DFT results

[RPBE] threefold-coordinated Ge with two Si and one Ge neighbours and an unpaired dangling bond, near SiO₂ on relaxed Si₀.₅Ge₀.₅(001), 0.5 Å into the Si0.5Ge0.5 from interface 2, total charge 0, reaction: Ge-H + NH3 → Ge-NH2 + H2 (remark: one path at one site in one model; an end point may not be fully relaxed; the path dips below its start; not checked against measurements): energy of the initial state with respect to a lone neutral passivated site and a free NH₃ molecule = 0.69 eV